Task: estimate the MACE-MPA-0 (machine-learned potential) result for PdCoNiSi6 [Imm2].
Answer: bulk elastic modulus 156 GPa

Task: estimate the SevenNet-0 (machine-learned potential) result for Cu2ScAlSe4 [I-42m].
Answer: bulk elastic modulus 58 GPa